Simulation summary

Crystal & Symmetry & Case & Theory & Remark & Magnetic moment [μ_B/atom] & lab value \\
\hline
Ba2Ni3Sb2O2 & I4/mmm & - & WC & doubtful & 0.1 & - \\
CsCrAs2S7 & C2 & - & LDA+U & not the ground state & 0.3 & - \\
NiPt & Amm2 & +1% uniaxial strain along [001], other dimensions held & MS2 & - & 0.7 & unstrained NiPt (disordered, Fm-3m): saturation moment per atom 0.25 μB (disordered, vibrating sample magnetometer) \\
GdPtPO & P4/nmm & - & DFT (r2SCAN) & - & 1.7 & - \\
KTlInTiCl6 & R3 & +2% biaxial strain in the (11-20) plane, other dimensions held & DFT (r2SCAN) & - & 0.1 & - \\
TiSn2VSe3S5 & Pm & - & r2SCAN+D3(BJ) & - & 0.1 & - \\
KTmS2 & R-3m & - & PBEsol+SOC & - & 0.4 & - \\
NiZr4N5 & I4/m & - & DFT-LDA & - & 0.1 & - \\
Fe2NiPdTe8 & C2/m & on the lattice of Fe2PdPtTe8 & GAM & - & 0.2 & - \\
MnPtNi2N & P4/mmm & ↑↑ spin arrangement & DFT (r2SCAN) & - & 1.0 & - \\
Ni4Cu3Ag2 & Imm2 & - & DFT (PBEsol) & - & 0.1 & - \\
Cd2V3O8 & C2/m & - & TPSS & - & 0.2 & - \\
CoFe6Ni7 & P4/mmm & - & DFT (PBEsol) & - & 1.5 & - \\
PtCo2 & Fd-3m & spins up-up-down-down & DFT-LDA & - & 0.0 & - \\
Fe5Ni4Si3 & Imm2 & - & DFT (r2SCAN) & - & 1.2 & - \\
Na3Li3Zn2NiO6 & P31m & - & revTPSS & - & 0.1 & - \\